DFT results

Calculations on Al-doped monoclinic Hf0.5Zr0.5O2 (P21/c) with Al on 6.25% of cation sites and charge-compensating vacancies on 1.56% of O sites (Hf15Zr15Al2O63 SQS supercell, one configuration, matched to the polar phase's (001) plane at +1% biaxial strain, own lowest-energy orientation) with r2SCAN+rVV10 yield a cell volume normalized per cation site of 34.12 Å3 and a mean of the two in-plane normal stresses (positive in tension) of -3.5 GPa.

With r2SCAN-D4//ωB97X-D3(BJ), we obtain for gaseous CoCl2⁺ (quintet, cation of: cobalt dichloride) (remark: the triplet is spin-contaminated, so the true gap may differ much) a triplet–quintet electronic energy gap, E(triplet) − E(quintet) of 1.17 eV.

Calculations on COOH(a) → CO2(a) + H(a) on the Ir(211) facet with rev-vdW-DF2 (remark: this method missed its lab check) yield an activation energy from the adsorbed reactant of 1.01 eV.

With transition-state theory on optB88-vdW//r2SCAN+rVV10, we obtain for the reaction tBuCOOH → C5H10O2(CH3)* (in which the surface's Si-C bond parts, with what it took from the surface in brackets; tBuCOOH = pivalic acid) on methylated amorphous SiO2 (a model of SiOCH), with 2.8 Si-CH3 and 1.4 OH per nm² (1.45 nm² cell, gas at 10 Pa) (remark: r2SCAN+rVV10 missed its lab check on sticking probabilities; one patch of a glass that a learned potential made; the slab may have a lower form; with estimated vibrations) a log10 k_fwd (k_fwd in s⁻¹, adsorbed reactant) at 250 °C of -20.5.

With r2SCAN+rVV10, we obtain for B2H6 adsorbed on a-HfO2 (6.7 OH/nm²) (1.19 nm² of surface per supercell) (remark: one patch of a glass that a learned potential made) a Δμ per cell on adsorption (positive for positive end outward) of 0.00 e Å and an adsorption-energy ZPE correction of 0.03 eV.

With RPBE//rev-vdW-DF2, we obtain for the reaction AlH(CH3)* → AlH* + CH3* on Al-terminated γ-TiAl(110) (remark: this method puts whole depositions too far uphill) a ΔrE for separately adsorbed species of 0.42 eV.

With transition-state theory on r2SCAN+rVV10, we obtain for the reaction In (adatom) + Ga (top layer) → In (top layer) + Ga (adatom) (an adatom's exchange into the top layer) on clean GaAs(110) surface (slab model with a 1.35 nm² lateral cell) (remark: not checked against measurements) a log10 of the rate coefficient for crossing the barrier, in s⁻¹, at 400 °C of 1.8, a log10 of the rate coefficient for crossing the barrier, in s⁻¹, at 550 °C of 3.8 and a log10 of the rate coefficient for crossing the barrier, in s⁻¹, at 700 °C of 5.2.

With DFT-LDA, we obtain for an antiparallel bilayer of PtSe2 in AbC AcB stacking (at +2% biaxial strain, sites lettered from the bottom, anions in capitals) (remark: not checked against measurements) a calculated bandgap of 0.32 eV.